DFT results

Compound; Symmetry; System; Method; Remark; Result; experiment
amorphous In-Ga-Zn oxide (In:Ga:Zn = 2:1:1); -; O atom (bonded to 1 Ga and 3 Zn at 1.88 to 2.11 Å), defect-free, quenched sample 7; HSE06 on r2SCAN geometries; "such values missed their lab check; a learned potential made the glass"; quadrupole coupling C_Q of ¹⁷O 2.86 MHz; -
Cu; Fm3̄m; substitutional vanadium; RPBE; the same calculation in PBEsol missed its lab check; "relaxation volume 3.5 Å³; slope of the formation energy with tensile biaxial strain in the (111) plane -36 meV/%; slope of the formation energy with tensile strain under uniaxial stress along [100] -5 meV/%"; -
excess oxygen atom in a-Ti₄₂Si₈N₅₀; -; in one cell, at the highest saddle of the easiest endless path, with nearby atoms Si 1.72, Ti 2.15, Ti 2.19, Ti 2.71 Å away; r2SCAN; "a learned potential made the glass; no mode is imaginary here, as the unstable one also moves the host"; "vibrational frequency of O in the fixed host (lowest of three modes) 262 cm⁻¹; vibrational frequency of O in the fixed host (middle of three modes) 478 cm⁻¹; vibrational frequency of O in the fixed host (highest of three modes) 593 cm⁻¹"; -
Hf-substituted wurtzite Zn₀.₆₇Mg₀.₃₃O (cation-site fraction 2.08%) with compensating cation vacancies (cation-site fraction 2.08%); -; σ = 0, single SQS configuration, Zn₃₀Mg₁₆HfO₄₈; HSE06; not checked against measurements; longitudinal sound speed along c at open circuit 6.24 km/s; -
isolated system of one neutral cesium atom and one neutral lutetium atom; -; lowest-lying state found, measured from the free-atom dissociation limit; scalar-relativistic Hartree-Fock; not checked against measurements; "interaction energy (0.9 Å apart) 478.2 eV; interaction energy (1 Å apart) 313.1 eV; interaction energy (1.1 Å apart) 210.2 eV; interaction energy (1.2 Å apart) 144.3 eV; interaction energy (1.3 Å apart) 100.6 eV; interaction energy (1.4 Å apart) 70.92 eV"; -
S replacing Si at a (110) twin boundary in NiSi (MnP-type); -; 2.94 solutes per nm² of boundary; PBEsol + Landauer transport; "the same calculation in r2SCAN missed its lab check on pure metals' clean boundaries; may not be converged"; "specific resistance added to the clean boundary's 0.4 fΩ m²; specific resistance 1.55 fΩ m²; mean electron reflection probability 48.9 %; Landauer conductance per area 0.3149 ×10¹⁵ S/m²"; -
elementary step N₂H₄* + F* → NH₂NH* + HF* on Mo(321); -; -; r2SCAN+rVV10//rev-vdW-DF2; the same calculation in rev-vdW-DF2 missed its lab check; activation barrier from the separately adsorbed reactants 1.44 eV; -
Ir(111) with one Ir atom 4.4 Å below the surface replaced by Co; -; -; r2SCAN+rVV10 on rescaled rev-vdW-DF2 geometries; the same calculation in rev-vdW-DF2 missed its lab check on pure metals; substitution energy (Co taken from ferromagnetic solid Co, Ir returned to solid Ir) 0.21 eV; -
Al substituting for Co at the Σ9 (221)[1-10] symmetric tilt grain boundary in fluorite CoSi2; -; one Co atom replaced by solute per 1.27 nm² of GB, 0.5 Å from the boundary plane; r2SCAN; "not checked against measurements; the solute relaxes over 1 Å off that site"; segregation energy from a substitutional site in bulk CoSi2 (negative if bound) -0.42 eV; -
(0001) face of beta-Si₃N₄ carrying 6.0 NH₂ and 6.0 NH groups per square nanometer; -; "etch step (*N)2(*NH)SiF + HF(g) → (*N)2SiF2···*NH2 (HF adding across the Si-N back bond (to *NH); biaxially strained by -4%), lateral cell size: 1.38 nm²"; transition-state theory on rev-vdW-DF2//r2SCAN+rVV10; "r2SCAN+rVV10 missed its lab check on barriers; a lower path may exist"; "log10 of the rate of crossing the barrier in s⁻¹ (from the gas at 1 Torr, per free site, 25 °C) -13.1; log10 of the rate of crossing the barrier in s⁻¹ (from the gas at 1 Torr, per free site, 250 °C) -6.5; log10 of the rate of crossing the barrier in s⁻¹ (from the gas at 1 Torr, per free site, 600 °C) -3.0; log10 of the rate constant of crossing the barrier in s⁻¹ (from the adsorbed state, 25 °C) -10.6; log10 of the rate constant of crossing the barrier in s⁻¹ (from the adsorbed state, 250 °C) -1.0; log10 of the rate constant of crossing the barrier in s⁻¹ (from the adsorbed state, 600 °C) 4.0"; -
(101)-oriented alpha-cristobalite SiO₂ with 4.9 Q3 Si-OH surface sites per nm²; -; "band of the Hf-N stretch of N bonded to two C and Hf (mixed with the rock of CH3 bonded to N; one mode per cell) at the reacting site before the step O-Hf(C5H5)(NMe2)2* → O-HfH(C5H5)(NMe2)* + MeN=CH2 (earlier: HfCp(NMe2)3 binds at O-H and loses NMe2 as HNMe2), slab model with a cell area of 1.6 nm²"; PBEsol; such values missed their lab check in r2SCAN+rVV10; harmonic wavenumber 528 cm-1; -
isolated system of one neutral scandium atom and one neutral manganese atom; -; energies in the center-of-mass system, collision at zero impact parameter, lowest state found; scalar-relativistic MP2; "not checked against measurements; far from CCSD(T), as second order isn't enough"; "distance of closest approach (at 10 eV) 1.232 Å; distance of closest approach (at 30 eV) 1.093 Å"; -
ZrO₂:Sr (3.12 cat%) in the monoclinic P21/c phase with compensating V_O on 1.56% of sites; -; in-plane lattice fixed to the polar phase's (001) plane at +3% biaxial strain, most stable orientation of this phase, one Zr₃₁SrO₆₃ special quasirandom structure; LDA; not checked against measurements; "mean static permittivity (at fixed strain) 19.8; static permittivity normal to the film (at fixed strain, with its long axis in the film's plane and its twofold axis in the film's plane) 21.7; mean optical permittivity 5.20; lowest principal static permittivity (at fixed strain) 16.9; middle principal static permittivity (at fixed strain) 20.7; highest principal static permittivity (at fixed strain) 21.8"; -
wurtzite Ga0.75Sc0.25N with Y on 2.08% of the cation sites; -; stress-free, one quasi-random Ga35Sc12YN48 cell, lowest unconstrained path found for polarization reversal in 48 formula units; r2SCAN; not checked against measurements; switching barrier 88.8 meV per formula unit; -
c-Si; -; substitutional Rh (Rh_Si), overall spin moment 1 μB when the defect charge is 0, 0 μB when it is -1; HISS; this method missed its lab check; "transition level above valence band (0/-1) 1.08 eV; transition level below conduction band (0/-1) 0.35 eV"; Si (Fd-3m): defect level below the conduction band 0.32 eV (for Rh, acceptor, substitutional), defect level below the conduction band 0.32 eV (single crystal, for Rh, acceptor, substitutional, quenched sample)
gas-phase reaction MoF2 → MoF + F; -; -; a collision-limit estimate on ωB97M-V//PBE0-D3(BJ); not checked against measurements; "log10 of an upper bound on the high-pressure rate constant in s⁻¹ (200 °C) -40.3; log10 of an upper bound on the high-pressure rate constant in s⁻¹ (300 °C) -30.5; log10 of an upper bound on the high-pressure rate constant in s⁻¹ (400 °C) -23.6"; -
adsorbed SiH₂N(CH₃)₂ on Si-terminated C54-TiSi₂(111); -; -; RPBE//rev-vdW-DF2; the same calculation in rev-vdW-DF2 missed its lab check; formation energy (against CH4(g), NH3(g), SiH4(g) and H2(g)) 1.77 eV; -
amorphous oxide with a metal composition of In:Ga:Zn = 3:1:1; -; "In atom (with a share of the trapped electrons; neighbours O at 2.12, 2.17, 2.19, 2.36 and 2.41 Å; nearest metal In at 3.04 Å; 3.37 Å from the defect) at interstitial H (charge -1; as a hydroxyl; nearest metals In at 2.5 Å, In at 2.6 Å, In at 2.7 Å, Zn at 2.8 Å and In at 2.8 Å)"; r2SCAN; "such values missed their lab check, which had only other elements; a learned potential made the glass; metals trap two of the electrons, and in HSE06 such forms are almost never as stable as charge +1; includes a lasting rearrangement of the glass"; "quadrupole coupling C_Q of ¹¹⁵In -219 MHz; field-gradient asymmetry η 0.24"; -
isolated system of one neutral gallium atom and one neutral tin atom; -; different orbitals for different spins, lowest state found; scalar-relativistic r2SCAN; -; "expectation value of S² (0.3 Å apart) 0.75; expectation value of S² (0.35 Å apart) 1.75; expectation value of S² (0.4 Å apart) 0.75; expectation value of S² (0.45 Å apart) 0.76; expectation value of S² (0.5 Å apart) 0.75; expectation value of S² (0.6 Å apart) 0.76"; -
amorphous oxide with a metal composition of In:Ga:Zn = 2:2:1; -; O atom (bonded to 2 In and 2 Ga at 1.89 to 2.39 Å), melt-quench model no. 2, without defects; HSE06 on r2SCAN geometries; "such values missed their lab check; a learned potential made the glass"; quadrupole coupling C_Q of ¹⁷O 2.90 MHz; -
dissociation of adsorbed CH₃N into adsorbed CH₃ and adsorbed N on the N/Ti-terminated (100) surface of TiN; -; -; r2SCAN+rVV10//rev-vdW-DF2; the same calculation in rev-vdW-DF2 missed its lab check; activation barrier from the adsorbed reactant 2.81 eV; -
the gas-phase dissociative ionization e⁻ + BCl2(PH3) → BCl2⁺ + PH3 + 2 e⁻; -; -; PBE0-D3(BJ)//ωB97X-D3(BJ); not checked against measurements; thermochemical threshold energy at 0 K 8.47 eV; -
baddeleyite-type HfO₂; -; Ta atom occupying a Hf lattice site (Ta_Hf); HSE06; "spin-orbit coupling matters here, and is left out; less sure for a partly filled d or f shell; the host's gap may be too narrow; this method missed its lab check"; "transition level above valence band (+1/0) 4.56 eV; transition level below conduction band (+1/0) 1.12 eV; transition level above valence band (0/-1) 5.18 eV; transition level below conduction band (0/-1) 0.50 eV"; -
gas-phase dissociative ionization e⁻ + AlHEt2 → AlHEt⁺ + C2H5 + 2 e⁻; -; -; CCSD(T)//ωB97X-D3(BJ); not checked against measurements; thermochemical threshold energy at 0 K 9.79 eV; -
the gas-phase reaction Zr(nBu)(NMe2)3 → ZrH(NMe2)3 + C4H8; -; C4H8: 1-butene; transition-state theory on PBE0-D3(BJ); not checked against measurements; "log10 of the high-pressure rate constant in s⁻¹ (200 °C) -1.6; log10 of the high-pressure rate constant in s⁻¹ (300 °C) 1.0; log10 of the high-pressure rate constant in s⁻¹ (400 °C) 2.7"; -
Ge; Fd3̄m; under uniaxial compression along [100], all other stress components relaxed; HSE06 on r2SCAN geometries; "not checked against measurements; a rough estimate, from a coarse k-mesh"; ideal compressive strength (estimated at r2SCAN's peak strain) 11.6 GPa; -
OH⁻-mediated Zr–O bond scission in the ZrO₂ model cluster ZrF₃-OZr(OH)₃ in water; -; hydrolytic pathway, 1 M etchant, 3 added explicit waters; r2SCAN-D4/SMD//B3LYP-D4; "this method missed its lab check; the metal has fewer neighbors than in many solids, so may react far more easily than its film; the metal may hold too few waters; ωB97M-V's barriers on metals are below measured ones; forms with a further bridge, which can be much lower, were left out"; "Gibbs energy barrier at 25 °C (largest rise from the reactants or any minimum reached first) 58.4 kJ/mol; log10 of the Eyring rate per bond in s⁻¹ (25 °C, 1 mol/L of etchant) 2.6"; -
reaction Rh(acac)(CO)2* + O* → Rh(acac)(CO)* + CO2* on Rh(111); -; acac: acetylacetonate; harmonic transition-state theory on r2SCAN+rVV10//rev-vdW-DF2; "the same calculation in rev-vdW-DF2 missed its lab check on barriers; the saddle is only one stage's, and another may be higher; DFT didn't follow the whole path; the slab's lower magnetic state isn't used"; "log10 of the forward rate constant in s⁻¹ (200 °C, per site at unit coverages) -0.7; log10 of the forward rate constant in s⁻¹ (300 °C, per site at unit coverages) 1.7; log10 of the forward rate constant in s⁻¹ (400 °C, per site at unit coverages) 3.4; log10 of the backward rate constant in s⁻¹ (300 °C, per site at unit coverages) 8.5"; -
polar orthorhombic (Pca21) ZrO2 with In on 12.5% of the cation sites and Ta on 12.5% of the cation sites; -; stress-free, one quasi-random Zr24In4Ta4O64 cell; r2SCAN+rVV10; -; "effective coordination number of In 6.5; mean bond length of In 2.195 Å; effective coordination number of Zr 6.7; mean bond length of Zr 2.144 Å; effective coordination number of Ta 6.5; mean bond length of Ta 2.039 Å"; -
one extra H2O molecule (intact or dissociated into two OH groups) in a-InGaZnO₄ (cooling rate 3 K/ps); -; at a site beside a void where it rests at charge 0 as two hydroxyls, with O bonded to In at 2.18 Å, In at 2.31 Å, Zn at 2.38 Å, and O bonded to Zn at 2.05 Å, In at 2.12 Å, In at 2.38 Å; DD-PBE0; "a learned potential made the glass; not checked against measurements, and a related check on crystals missed; one site in one model"; energy as two hydroxyls less that as the whole molecule -0.19 eV; -
WC-type TaN; -; Ti atom occupying a Ta lattice site (Ti_Ta); PBEsol; not checked against measurements; "lowest principal value of the elastic dipole (positive if it expands the crystal) -5.6 eV; middle principal value of the elastic dipole (positive if it expands the crystal) -3.4 eV; highest principal value of the elastic dipole (positive if it expands the crystal) -3.4 eV"; -
rutile TiO2 with 2 Sc for Ti and 1 O vacancy in 8 formula units; -; lowest arrangement found, (110) film clamped to the lattice of SnO2, space group Cm; r2SCAN+rVV10; "not checked against measurements; for one orientation of the dopants"; "share of O in the valence band edge 0.99; share of Ti in the conduction band edge 0.91; share of O in the conduction band edge 0.07"; -